First-principles data

Q: What does GGA-PBEsol give for cubic pyrochlore Ca2Ta2O7?
A: The calculated band gap is 2.35 eV.

Q: What does SG4 give for Mg6Si2NF (space group Fm-3m, No. 225) (-0.8% isotropic strain within the (111) plane)?
A: The volume is 15.3 Å³/atom.

Q: What does r²SCAN give for ScNiBi2 (space group P4/nmm, No. 129) (at 1 gigapascals)?
A: The change in volume is -1.320 %.

Task: estimate the HSE12 result for La2AsTe (space group P63/mmc).
Answer: calculated band gap 0.00 eV

Task: estimate the SevenNet-0 (machine-learned potential) result for Pt2Ge3 (space group P-3m1, No. 164).
Answer: volume 17.9 Å³/atom

Task: estimate the rSCAN result for AsSe (space group Cmc21, No. 36) (at 4.5 gigapascals).
Answer: density of states within about 0.4 eV of the Fermi level 0.335 states/eV per atom

Q: What does HSE give for TaNbNi2Si2 (space group Pmn21) (at 4 GPa)?
A: The calculated band gap is 0.00 eV.

Task: estimate the SOGGA11 result for MgYNi2 (space group P63/mmc, No. 194).
Answer: density of states within about 0.2 eV of the Fermi level 0.624 states/eV per atom

Task: estimate the MACE-MPA-0 (machine-learned potential) result for CsRbAuBr4 (space group Pmmm).
Answer: shear modulus (Hill average) 4.09 GPa, Young's modulus (Hill average) 10.37 GPa, Poisson's ratio (Hill average) 0.268, longitudinal speed of sound in a polycrystal 1.792 km/s, transverse speed of sound in a polycrystal 1.008 km/s and elastic Debye temperature 95.06 K

Q: What does vdW-DF-cx give for Nb6W (space group R-3, No. 148)?
A: The calculated band gap is 0.00 eV.

Q: What does GGA-PBEsol give for Ti2Ta3V3 (space group Immm, No. 71) (using the Ti2Ta3Nb3 cell parameters)?
A: The calculated band gap is 0.00 eV.

Task: estimate the GGA-PBEsol result for Ti2Nb2WRu3 (space group P4mm, No. 99).
Answer: density of states within about 0.2 eV of the Fermi level 0.557 states/eV per atom, shear modulus (Hill average) 81.56 GPa, Young's modulus (Hill average) 219.5 GPa, elastic constant C11 367.8 GPa, elastic constant C13 158.4 GPa and elastic constant C33 404.1 GPa